{"compound": "Na2ZnO2", "space_group": "P2_1/c", "method": "HSE06, without spin-orbit coupling", "calculated band gap in the photodiode [eV]": 3.12}
{"compound": "zeta-phase Ta4C3", "method": "anisotropic Eliashberg theory in r2SCAN", "superconducting temperature by anisotropic Eliashberg theory in r2SCAN [K]": 0.0}
{"compound": "SrSn2O5", "space_group": "Pbam", "method": "Boltzmann equation in the hybrid HSE06", "share of the lattice thermal conductivity that is tunnelling between modes at 300 K by the Boltzmann equation in HSE06 [%]": 8.47, "ratio of the best direction's lattice thermal conductivity to the worst's at 300 K by the Boltzmann equation in HSE06": 1.87, "lattice thermal conductivity in its worst direction at 300 K by the Boltzmann equation in HSE06 [W/(m K)]": 3.57, "mean width of the phonons, as a share of their frequency, at 300 K by the Boltzmann equation in HSE06 [%]": 1.67, "mean lattice thermal conductivity in HSE06 at 300 K [W/(m K)]": 5.38}
{"compound": "NaInW2O8", "space_group": "P2/c", "method": "HSE06", "calculated least direct gap [eV]": 4.87, "calculated band gap with spin-orbit coupling [eV]": 4.82, "density [g/cm³]": 7.06, "energy above competing phases [meV/atom]": -6, "expt.": "density = 7.01 g/cm³ (single crystal)"}
{"compound": "Ni2RhS4", "space_group": "Imma", "method": "r2SCAN+rVV10", "spin polarisation of the current, negative for the minority spin [%]": -21, "root-mean-square Fermi velocity [10⁵ m/s]": 2.87, "lowest plasma frequency of any direction [eV]": 2.32, "resistivity times mean free path [10⁻¹⁶ Ω m²]": 21.9, "resistivity times mean free path, along the best axis [10⁻¹⁶ Ω m²]": 15.3, "resistivity times mean free path, along the worst axis [10⁻¹⁶ Ω m²]": 29.6}
{"compound": "ThFe2Ge2", "space_group": "I4/mmm", "method": "r2SCAN", "share of sunlight that a flat surface absorbs [%]": 48, "transmittance of daylight through a film 200 nm thick [%]": 0.00, "plasmonic quality −ε1/ε2 at 555 nm": 0.00, "reflectance at 555 nm [%]": 48}
{"compound": "Na3Pt4Ge4", "space_group": "I-43m", "method": "r2SCAN", "plasma energy in r2SCAN [eV]": 3.69, "resistivity at 300 K of a square wire 8 nm wide in r2SCAN [μΩ cm]": 55.7, "phonon-limited resistivity at 77 K by Ziman's formula in r2SCAN [μΩ cm]": 5.17, "Drude lifetime of the electrons at 300 K in r2SCAN [fs]": 13.1, "rise of the phonon-limited resistivity with temperature at 300 K in r2SCAN [% per K]": 0.353, "ratio of the highest to the lowest resistivity by direction in r2SCAN": 1.00}
{"compound": "Gd2Mn2Si2C", "space_group": "C2/m", "system": "double counting: fixed, bands: pbesol, kelvin: 600", "method": "PBEsol+DMFT at 600 K with a fixed double counting", "resistivity's change with a tenth of the assumed scattering rate [%]": 15, "paramagnet's power factor at 600 K by DMFT [μW/(cm K²)]": 0.6, "paramagnet's electronic thermal conductivity at 600 K by DMFT [W/(m K)]": 6.4}
{"compound": "half-Heusler LiBeAs", "method": "r2SCANh", "net moment [μB per atom]": 0.00}
{"compound": "galena (PbS)", "method": "Meep, on r2SCAN with the gap of HSE06", "wire-grid extinction ratio at 248 nm [dB]": 25.3, "wire-grid transmittance at 248 nm [%]": 53}
{"compound": "La3Sn4", "space_group": "Cmcm", "method": "r2SCAN+rVV10", "calculated band gap [eV]": 0.00}
{"compound": "CaPdBi2", "space_group": "P4/nmm", "system": "(001) facet", "method": "r2SCAN", "surface energy [J/m²]": 0.53}
{"compound": "wurtzite AlN", "space_group": "P6_3mc", "method": "Boltzmann equation in r2SCAN", "share of the lattice thermal conductivity that is tunnelling between modes at 300 K by the Boltzmann equation in r2SCAN [%]": 0.03, "ratio of the best direction's lattice thermal conductivity to the worst's at 300 K by the Boltzmann equation in r2SCAN": 1.12, "lattice thermal conductivity in its worst direction at 300 K by the Boltzmann equation in r2SCAN [W/(m K)]": 311.78, "mean width of the phonons, as a share of their frequency, at 300 K by the Boltzmann equation in r2SCAN [%]": 0.19, "mean lattice thermal conductivity in r2SCAN at 300 K [W/(m K)]": 336.99, "expt.": "thermal conductivity = 2.85 W/(cm K) (2H)"}
{"compound": "Cu2SiS3", "space_group": "Cmc2_1", "method": "phonons at Γ and the response to a field (r2SCAN)", "static permittivity, as AMSET was given it": 9.5, "polar phonon's effective energy [meV]": 50}
{"compound": "KMnBr3", "space_group": "Pnma", "method": "r2SCAN+U+rVV10", "energy of formation [eV per atom]": -1.57}
{"compound": "Cd2Si2BiAs3", "space_group": "C2", "method": "HSE06", "calculated least direct gap [eV]": 0.65, "density [g/cm³]": 5.70, "energy above competing phases [meV/atom]": 79}